RPBE ΔSCF on r2SCAN+rVV10 geometries run on NH/TiN(111) (1 ML, bulk-continuation N sites), surface Ti atom (bonded to 6 N; 3.5 Å below the surface's top heavy atom; one of 12 alike) (remark: its lab check passed, but had no case like this; an idealized termination; its calibration, in a metal, may not carry over) finished: Ti 2p3/2 core-level binding energy (CLBE, Fermi-level reference, aligned to one measured peak) = 454.74 eV
PBEsol ΔSCF on r2SCAN+rVV10 geometries run on bare C54-TiSi2(001), surface Ti atom (bonded to 8 Si, and to F of the adsorbate; 0.1 Å above the adsorbate-free surface's top heavy atom; one of 2 alike) beside intact adsorbed BF3, coverage 0.64 per nm² (remark: its lab check passed, but had no case like this; the thin slab distorts; the surface is metastable, as it has a lower form; its calibration, in a metal, may not carry over) finished: Ti 2p3/2 core-level binding energy (CLBE, Fermi-level reference, aligned to one measured peak) = 454.08 eV